Simulation summary

We ran transition-state theory on HSE06-D3(BJ)//r2SCAN+rVV10 on the reaction F* + BuSH → SBu* + HF (BuSH = butanethiol) on amorphous Si3N4 with 4.3 × 10¹⁴ F/cm² and 4.3 × 10¹⁴ NH/cm² (1.16 nm² supercell, gas pressure 10 Pa) (remark: r2SCAN+rVV10 missed its lab check on sticking probabilities; its edge-sharing tetrahedra may be unusually reactive; one patch of a glass that a learned potential made; the slab has a lower form) and found that its common logarithm of the net per-site reaction rate in s⁻¹ at 150 °C, competition from other reactions ignored is -15.1, its common logarithm of the net per-site reaction rate in s⁻¹ at 250 °C, competition from other reactions ignored is -12.5, its common logarithm of the net per-site reaction rate in s⁻¹ at 350 °C, competition from other reactions ignored is -10.7 and its common logarithm of the net per-site reaction rate in s⁻¹ at 450 °C, competition from other reactions ignored is -9.3.
When the reaction MoOF4 → MoOF3* + F* at a full inhibitor layer of butanethiol (bound by BuSH → C4H9S* + ½ H2; 5.6 per nm²), less one molecule per cell, on pristine TiN(100) (1.78 nm² supercell, gas pressure 10 Pa) is calculated with transition-state theory on optB88-vdW//r2SCAN+rVV10 (remark: not checked against measurements; from a constrained structure, not a true saddle; the adsorbed precursor is ionized, so this holds only at about one per cell; the inhibitors move aside, over an unknown barrier; the product can fall back, so it assumes a further step that takes 1 s; the reference layer relaxed to a lower form; the top may be a constrained point on the way into the layer; with estimated vibrations), the common logarithm of the net per-site reaction rate in s⁻¹ at 250 °C, competition from other reactions ignored is 3.9, the common logarithm of the net per-site reaction rate in s⁻¹ at 400 °C, competition from other reactions ignored is 0.1 and the common logarithm of the net per-site reaction rate in s⁻¹ at 550 °C, competition from other reactions ignored is -2.5.
We ran transition-state theory on HSE06-D3(BJ)//r2SCAN+rVV10 on the reaction [C5H7O2]* + Ru(tmm)(CO)3 → [C5H7O2]Ru(tmm)(CO)2* + CO (Ru(tmm)(CO)3 = tricarbonyl(trimethylenemethane)ruthenium) at a full inhibitor layer of acetylacetone (enol) (bound by Hacac + OH* → C5H7O2* + H2O; 3.1 per nm²), less one molecule per cell, on non-crystalline Ta2O5 with 4.7 surface OH groups per square nanometer (1.27 nm² supercell, gas pressure 10 Pa) (remark: not checked against measurements; one patch of a glass that a learned potential made; the slab has a lower form; with estimated vibrations) and found that its common logarithm of the net per-site reaction rate in s⁻¹ at 150 °C, competition from other reactions ignored is -11.5, its common logarithm of the net per-site reaction rate in s⁻¹ at 250 °C, competition from other reactions ignored is -9.2 and its common logarithm of the net per-site reaction rate in s⁻¹ at 350 °C, competition from other reactions ignored is -7.7.
We ran transition-state theory on optB88-vdW//r2SCAN+rVV10 on the reaction HfCl4 → HfCl3* + Cl* at a full inhibitor layer of butanethiol (bound by BuSH + OH* → C4H9S* + H2O; 5.2 per nm²) on amorphous InGaZnO4 with 6.9 OH per nm² (1.16 nm² cell, gas at 10 Pa) (remark: not checked against measurements; a surface atom is drawn up, over an unknown barrier; from a constrained structure, not a true saddle; in the adsorbed product the ligand only bridges to the surface; one patch of a glass that a learned potential made; the product can fall back, so it assumes a further step that takes 1 s; the slab has a lower form; the top may be a constrained point on the way into the layer; with estimated vibrations) and found that its common logarithm of the net per-site reaction rate in s⁻¹ at 150 °C, competition from other reactions ignored is -12.9, its common logarithm of the net per-site reaction rate in s⁻¹ at 250 °C, competition from other reactions ignored is -13.1 and its common logarithm of the net per-site reaction rate in s⁻¹ at 350 °C, competition from other reactions ignored is -13.2.